Compound; System; Method; Shortest Mn-Mo distance [Å]; Bader charge of the Mn solute [e]; Expansion normal to the boundary, relative to the clean one [Å]
Mn at the Σ9 (221)[1-10] symmetric tilt grain boundary in bcc Mo; substituting for Mo, 1.12 solute atoms per nm²; r2SCAN meta-GGA; 2.35; -0.15; -0.05